Simulation summary

HISS gives As substituting for O (As_O) in bixbyite In₂O₃ in Ia-3 (overall spin moment 0 μB when the defect charge is +3, 1 μB when it is +2, metastable arrangement when it is +3) (remark: it has rearranged away from the named sites; a lower electronic state was found; one charge is never the lowest (negative U); one vibration describes it poorly; the host also self-traps holes; from an extrapolated curve; such barriers missed their lab check, and real ones can be far lower) a Marcus barrier for hole capture in charge state +2 of 0.01 eV. r²SCAN + one-dimensional multiphonon theory with HSE06 coupling gives a H interstitial (Hᵢ) in zinc-blende AlAs in F-43m (total magnetization (μB): 0 for q = +1, 1 for q = 0) (remark: a lower electronic state was found; one charge is never the lowest (negative U); one vibration describes it poorly; from an extrapolated curve; such values missed their lab check badly, and real capture can be far faster) a direct multiphonon-emission cross section for conduction-band electron capture at room temperature, q = +1 of 2.9e-14 cm². LC-ωPBE-D3(BJ)/SMD//B3LYP-D4 predicts that the aqueous cleavage of the Si-O bond of Si(OSiH3)2(O⁻)-OSiH3 (a cluster model of SiO2 in an alkali) by acid hydrolysis with H3O⁺ (associative attack at 1 molar etchant, with 3 more water molecules included explicitly) (remark: this method missed its lab check; in ωB97M-V/SMD it lies below a neighboring minimum, so is no barrier from that side) has a free energy of the Si–O bond-forming transition state TS1 relative to the isolated reactants at 25 °C of -11.1 kJ mol⁻¹, a relative free energy of the second transition structure (H transfer) at 25 °C, with the sum of the isolated reactants set to zero of 4.3 kJ mol⁻¹ and a G_rel of the 3rd TS (H transfer, T = 25 °C, zero at separated reactants) of 4.7 kJ mol⁻¹. DFT (r2SCAN) gives a Ga atom (bonded to 5 O; 3.29 Å from the defect) at interstitial H (charge +1; as a hydroxyl; nearest metals Ga at 2.5 Å, In at 2.6 Å, Ga at 2.6 Å, In at 2.7 Å and In at 2.9 Å) in amorphous In-Ga-O with In:Ga = 1:2 (remark: such values missed their lab check; a learned potential made the glass) a C_Q (e²qQ/h) of ⁷¹Ga of -13.6 MHz and a quadrupole asymmetry parameter η of 0.26. hybrid DFT (HSE06) predicts that the B–O complex (B_Ga–O_As) in zinc-blende GaAs (charge 0, spin 1/2, about C3v symmetry, nucleus: B with 3 As at 2.06 Å, part of the defect and with the most spin) (remark: this charge is never the stable one) has a C_Q(¹¹B) of 0.20 MHz, a η of 0.00, a site spin magnetisation (Voronoi-cell integration) of 0.604 electrons, a local s-channel spin population (PAW-sphere projection) of 0.034 electrons and an integrated p spin density inside the atomic PAW sphere of 0.254 electrons. HSE06 on r²SCAN geometries gives an O atom (bonded to 1 In and 2 Ga; 3.63 Å from the defect) at interstitial H (charge -1; as a hydroxyl; nearest metals Zn at 2.2 Å, In at 2.4 Å, In at 2.6 Å, In at 2.8 Å and Ga at 3.3 Å) in a-In–Ga–Zn–O with cation ratio In:Ga:Zn = 2:3:1 (remark: such values missed their lab check; a learned potential made the glass; metals trap two of the electrons, and in HSE06 such forms are almost never as stable as charge +1) a ¹⁷O quadrupolar coupling constant C_Q of 5.84 MHz. r²SCAN+rVV10 predicts that Bi substituting for S (Bi_S) in stibnite Sb₂S₃ (Wyckoff position 4c, coordinated by 3 Sb at an average distance of 2.75 Å) has a minimum Bi–S interatomic distance in charge state +1 of 2.63 angstrom, a displacement of Bi from the lattice site in charge state +1 of 0.70 angstrom, a minimum Bi–Sb interatomic distance in charge state -1 of 2.90 angstrom and a displacement of Bi from the lattice site in charge state -1 of 0.28 angstrom. HSE06-D3(BJ)//r²SCAN+rVV10 predicts that the ligand transfer F* + Sn(acac)2 → acac* + SnF(acac), which hands acac to a top Sn atom (originally bonded to 5 O and 1 F) on fluorinated (110) face of rutile-phase SnO₂ carrying 9.3 fluorine atoms per square nanometer (surface unit cell of 1.29 nm²) (remark: not checked against measurements; sensitive to the slab's thickness) has a reaction energy ΔE = E(separated products) − E(separated reactants) of -0.18 eV, a final-state energy before desorption, relative to the separated reactants of -1.32 eV and a desorption energy of the product molecule of 1.14 eV. harmonic transition-state theory on optB88-vdW//rev-vdW-DF2 predicts that *CH₃C(O)CHC(CH₂)O → *CH₃CCHC(CH₂)O + *O on Ni₂Al₃(10-11) (Al-terminated) (remark: the same calculation in rev-vdW-DF2 missed its lab check on barriers) has a log10(k_f/s⁻¹) at 200 °C of 9.1, a log10(k_f/s⁻¹) at 300 °C of 9.9, a log10(k_f/s⁻¹) at 400 °C of 10.5 and a log10 of the reverse rate constant in s⁻¹ at 300 °C, per site at unit coverages of 2.1. HSE06 ΔSCF on r²SCAN+rVV10 geometries gives an S atom (in F3S, which has no bond to the surface; bonded to 3 F) of reacted SF4 (split into F3S (with no bond to the surface) and F (on Hf)) on fluorinated monoclinic HfO2(-111), with 18.3 F per nm² (coverage 0.76 per nm²) (remark: not checked against measurements; the surface is metastable, as it has a lower form; other products may be lower; less sure, as electrons probably drifted into a level that the hole pulls down) an E_B(S 2p3/2) − E_B(S 2p3/2 of S bonded to 4 F in gas-phase SF₄) of 0.91 eV. hybrid DFT (HSE06) predicts that interstitial O near the interface of amorphous La2O3 on amorphous SiO2 (3.3 Å into the amorphous La2O3 from interface 1, bonded to 3 La + 1 O at charge 0, bonded to 4 La at charge -2) (remark: one site in one model) has a spin-only total magnetic moment of the supercell, charge state 0 of 0.00 Bohr magnetons, an O–O bond length, the shortest bond of the O atom, in charge state 0 of 1.454 angstrom and an atomic charge of O in the intrinsic atomic orbital basis, charge state 0 of -0.45 e. harmonic transition-state theory on rev-vdW-DF2 predicts that the reaction Mo(C6H6)(CO)* → Mo(CO)* + C6H6* on Mo(110) (remark: this method missed its lab check on barriers; an adsorbate's ring lies on the surface, and has nearly left its metal; close to its periodic image, so may depend on the cell's size) has a log10(k_f/s⁻¹) at 200 °C of 5.1, a log10(k_f/s⁻¹) at 300 °C of 6.5 and a log10(k_f/s⁻¹) at 400 °C of 7.5. HISS + one-dimensional multiphonon theory with HSE06 coupling gives Ni substituting for Ti (Ni_Ti) in rutile TiO₂ (total magnetization (μB): 0 for q = 0, 1 for q = -1) (remark: the same atoms are lower as another defect; the spin is unsure; a lower electronic state was found; depends on the cell's size; the host also self-traps holes; other routes probably dominate; such values missed their lab check badly, and real capture can be far faster) a σ_p (direct multiphonon, 300 K, q = -1) of 1.4e-19 cm². PBEsol ΔSCF on r²SCAN+rVV10 geometries gives an O atom (in C2H3O2; bonded to C, and to Zr of the surface) of reacted acetic acid (split into C2H3O2 (on Zr) and H (on O)) on ZrO₂(001) (monoclinic, hydroxylated, bridging OH at 7.5 nm⁻²) (at a coverage of 0.93/nm²) (remark: not checked against measurements; other products may be lower) an O 1s XPS chemical shift referenced to the O atom bonded to C in the free AcOH molecule of -1.62 eV. HSE06-D3(BJ) on r²SCAN+rVV10 geometries gives one H₂ molecule on freestanding 1H-MoS₂ monolayer with a Mo-centred vacancy complex that removes all six bonded S (remark: r2SCAN+rVV10 missed its lab check on the few such cases measured; the empty opening is metastable; the gas bonds to the opening on its way, and may stay there; the molecule splits and forms again on the way; the molecule can also react with the sheet; partly strain, at r2SCAN+rVV10's lattice constant) a relative energy of the membrane-crossing TS (free gas + sheet = 0) of 0.026 eV and an activation energy for permeation from the physisorbed state of 0.116 eV. r²SCAN on HSE06 geometries predicts that the Zn–vacancy complex (Zn_Al–V_Al) in wurtzite AlN (charge 0, spin 1, about Cs symmetry, nucleus: Al with 4 N at 1.87 to 1.88 Å, 3.82 Å from the atom with the most spin, mean of 2 alike) (remark: the ground state is unsure; may be spin-contaminated) has a ²⁷Al quadrupolar coupling constant of 3.01 MHz and a site spin magnetisation (Voronoi-cell integration) of -0.001 electrons.